DFT results

* HgPb3Te4 (Pm-3m): PET-OMat-S (machine-learned potential) formation enthalpy -0.29 eV/atom
* BaCaPb (P4/nmm): WC (remark: doubtful: it includes the strain energy of another functional's geometry) formation enthalpy -0.63 eV/atom
* Hf4Zr2TiN7 (R3m): vdW-DF3-opt1 (remark: doubtful: it includes the strain energy of another functional's geometry) formation enthalpy -2.01 eV/atom
* PdCu5Zn6 (Cmmm): r2SCAN+D3(BJ) formation enthalpy -0.18 eV/atom
* Ga3B4P7 (I-4m2): DFT (LDA) (remark: doubtful: it includes the strain energy of another functional's geometry) formation enthalpy -0.22 eV/atom
* HgZn3Te4 (Pmm2): hybrid DFT (HSE06) formation enthalpy -0.52 eV/atom
* U2OsAl3 (P63/mmc): rVV10 formation enthalpy -0.32 eV/atom
* Sc6FeSe2 (P-62m): PET-OMat-S (machine-learned potential) formation enthalpy -0.74 eV/atom
* Ba2Na2SeSF2 (Imma): PBEsol+D3(BJ) (remark: doubtful: it includes the strain energy of another functional's geometry) formation enthalpy -2.43 eV/atom
* Lu3NiGa2InGe2 (Amm2): DFT (PBEsol) formation enthalpy -0.59 eV/atom
* In3Ga5P8 (Fmm2): DFT (PBEsol) formation enthalpy -0.31 eV/atom
* Zn5S2SeTe2 (R3m): hybrid DFT (HSE06) formation enthalpy -0.75 eV/atom
* Ba3Sr3Mg3Zn2HgN3 (Pmmm): DFT (LDA) (remark: doubtful: it includes the strain energy of another functional's geometry) formation enthalpy -0.49 eV/atom
* Nb2Ir9Rh (P4/mmm): DFT (LDA) formation enthalpy -0.40 eV/atom
* TiMo11 (Cmmm): hybrid DFT (HSE06) (remark: doubtful: it includes the strain energy of another functional's geometry) formation enthalpy -0.06 eV/atom
* YHg3 (P63/mmc): TM (remark: doubtful: it includes the strain energy of another functional's geometry) formation enthalpy -0.45 eV/atom
* MoCoGe4 (Pmc21): DFT (r2SCAN) formation enthalpy 0.03 eV/atom
* Sc4P3Te (P63/mmc): DFT (r2SCAN) formation enthalpy -1.68 eV/atom
* Sc2Se (P63/mmc): DFT (LDA) (remark: doubtful: it includes the strain energy of another functional's geometry) formation enthalpy -1.05 eV/atom
* AuInSb (F-43m): DFT (r2SCAN) formation enthalpy -0.07 eV/atom
* La2Ni2Sn (P4/mbm): hybrid DFT (HSE06) (remark: doubtful: it includes the strain energy of another functional's geometry) formation enthalpy -0.59 eV/atom
* RuTlF6 (R-3m): hybrid DFT (HSE06) formation enthalpy -1.98 eV/atom
* Ti4Mo3 (C2/m): PET-OMat-S (machine-learned potential) formation enthalpy -0.11 eV/atom
* SrCaAuP (Cm): PBEsol+D3(BJ) formation enthalpy -0.80 eV/atom